Calculated properties

CeAu₄Si₂ (Cmmm, no. 65), (100) biaxial strain, ε = -1.5% by DFT-PBE -> largest local magnetic moment (spin contribution) 0.602 μB, mean in-plane stress (negative in compression) -2.907 GPa
WSeTe (P6̄m2, no. 187) by rev-vdW-DF2 -> volume 22.9 Å3/atom
Pb2BiTaO6 (P4/mmm) by DFT-PBE -> volume 15.7 Å3/atom
InGa3S4 (P3m1), -3% uniaxial strain along [1-100] by PBE+D3(BJ) -> E(ε) − E(0) 6.020 meV per atom, stress along the uniaxial loading direction (positive for tension) -2.746 GPa